amorphous InGaZnO4 with a low mass density of 5.24 g cm⁻³, O atom (bonded to 1 In, 2 Ga and 1 Zn at 1.90 to 2.28 Å), pristine, quenched model 2; r2SCAN meta-GGA (remark: such values missed their lab check; a learned potential made the glass); ¹⁷O quadrupolar coupling constant C_Q 4.67 MHz; EFG tensor asymmetry 0.38